ordered Nb3Sn0.25Ge0.75 [Fm-3], (331)-oriented surface by r²SCAN => specific surface energy 2.07 J/m2
MnNiF6 [R-3] by r2SCAN+U => shear modulus of elasticity 40 GPa, elastic modulus (E) 90 GPa
CTe2 (carbon ditelluride) [Cmce], (110)-oriented surface by r2SCAN+rVV10 => specific surface energy 0.16 J/m2
Mo2KO4 [P1], temperature: 900, bands: hse06, carriers: electrons, doping: 19 by AMSET without the carriers' screening of phonons (r2SCAN's bands fitted to HSE06's, with spin-orbit coupling) => Seebeck coefficient calculated with AMSET at 900 K and an electron concentration of 10¹⁹ cm⁻³ -455 uV/K, (S²σ)_max (n-type, T = 900 K, AMSET) 9.6 μW/(cm K²), peak n-type thermoelectric power factor S²σ at 900 K along the most favorable axis, from AMSET 28.7 μW/(cm K²), best-to-worst-axis S²σ ratio at 900 K from AMSET, at the electron concentration that maximizes the best-axis S²σ 1000, peak n-type ZT at 900 K with an assumed lattice thermal conductivity 0.71
half-Heusler InLiSi by G₀W₀@r2SCAN (with r2SCAN's spin-orbit coupling added) => minimum vertical band gap from one-shot GW with spin-orbit coupling 1.24 eV, computed E_g,dir − E_g (G0W0+SOC) 0.67 eV
ordered Hf0.5Zr0.5O2 [Cmmm] by r²SCAN => volumetric mass density 7.26 g/cm3, energy above the lowest-energy combination of other phases 52 meV atom⁻¹, E_coh per atom 7.62 eV/atom
B2CS [I-42d] by r²SCAN => volumetric mass density 3.09 g/cm3, energy above the lowest-energy combination of other phases 78 meV atom⁻¹, E_coh per atom 5.94 eV/atom
Nb2BN [Cmcm] by r²SCAN => formation energy -1.06 eV/atom
KCs4GeAs3 [Pnma], temperature: 300 by r²SCAN => maximum directional lattice thermal conductivity at 300 K from the Boltzmann transport equation with r2SCAN 0.28 W/(m·K), direction-averaged phonon thermal conductivity of the isotopically pure crystal at 300 K from the Boltzmann transport equation with r2SCAN 0.26 W/(m·K), r2SCAN BTE 4ph share of heat-carrying phonon scattering at T = 300 K 16.7 %, Λ_50 at 300 K (phonon BTE, r2SCAN) 6.9 nm, κ_L along a at 300 K (BTE, r2SCAN) 0.28 W/(m·K), κ_ph(300 K) parallel to b from the Peierls–Boltzmann equation at the r²SCAN level 0.28 W/(m·K)
Cr5O12 [R-3] by r2SCAN+U => volume 14.6 A^3/atom
ordered AgCdGa0.75Al0.25Te1.5Se1.5 [P2] by r2SCAN with the gap of HSE06, with independent particles => k (film, λ = 248 nm) 1.64, refractive index n of the film at 248 nm 2.78
PdNiO3 [R3c] by r2SCAN+U => bulk modulus 209 GPa
AcP [Fm-3m] by r2SCAN+rVV10 => bulk modulus 71 GPa
Ca2Lu3N4 [R-3m] by PBEsol => bulk modulus 85 GPa
Al5Zn4Zr3 [Pmmm], spin-orbit: if heavy by r²SCAN => ρ_ph(300 K) along the best-conducting direction (r2SCAN, SOC-corrected where applicable) 8.14 μΩ cm, maximum-to-minimum directional resistivity ratio from r2SCAN with any spin-orbit coupling correction 1.18, Ziman resistivity ρ_e-ph at T = 77 K 1.03 μΩ cm, r2SCAN phonon-limited temperature coefficient of resistivity α at 300 K with any correction for spin-orbit coupling 0.384 % per K, Drude momentum relaxation time of electrons at 300 K in r2SCAN, with any spin-orbit coupling correction included 20.0 fs, ħω_p (r2SCAN, incl. any SOC correction) 5.22 eV
C40 NbSi2 [P6222], gap: HSE06, wavelength: 365, period: 100, width: 30, height: 150 by Meep, on PBEsol => WGP extinction ratio at 365 nm 53.2 dB, 365 nm transmittance as a wire-grid polarizer 57 %
LaAl3B4O12 [R32], temperature: 300, grain: 20 by HSE06 => component of the lattice thermal conductivity tensor along c at 300 K (DFT-HSE06, BTE) 7.76 W/(m·K)
MgDyB4 [Cmmm], (221)-oriented surface by r²SCAN => specific surface energy 1.84 J/m2
SnTiO4 [Cmm2] by an optimally tuned hybrid (PBE-based) => optimally tuned α_SR 24.0 %, spread of the WF selected for tuning 0.95 Å²
Nb3GaS6 [Cm] by HSE06 => computed band gap 0.00 eV
Cs5TlSc2B4O12 [P-1] by Boltzmann equation in r2SCAN => proportion of κ_L due to wave-like phonon tunnelling at 300 K (Boltzmann equation, r2SCAN) 40.88 %, max/min LTC anisotropy at 300 K (DFT-r2SCAN + BTE) 1.47, r2SCAN BTE phonon thermal conductivity κ_ph in the direction of poorest heat conduction at 300 K 0.47 W/(m·K), mean fractional phonon linewidth at T = 300 K from r²SCAN Boltzmann transport calculations 5.49 %, average lattice thermal conductivity at 300 K (r2SCAN) 0.60 W/(m·K)
BiO2 [F-43m] by r²SCAN => total magnetic moment per atom 0.00 μ_B/atom
WAl2N4 [I-42d] by r²SCAN => mean linear thermal expansion coefficient at 300 K within the full quasi-harmonic approximation (r2SCAN) 1.6 ppm/K, percentage of the positive CTE contribution offset by negative-Grüneisen modes at 300 K (r2SCAN) 27 %
BeAl2O4 [Fd-3m], temperature: 300 by Boltzmann equation in r2SCAN => direction-averaged lattice contribution to the thermal conductivity at 300 K from Boltzmann transport theory at the r2SCAN level 35.00 W/(m·K), r2SCAN BTE phonon thermal conductivity κ_ph in the direction of poorest heat conduction at 300 K 35.00 W/(m·K), max/min LTC anisotropy at 300 K (DFT-r2SCAN + BTE) 1.00, mean fractional phonon linewidth at T = 300 K from r²SCAN Boltzmann transport calculations 0.54 %, proportion of κ_L due to wave-like phonon tunnelling at 300 K (Boltzmann equation, r2SCAN) 2.59 % [lab value: BeAl2O4 (olivine, Pnma): thermal conductivity 23 W/(m K) (single crystal)]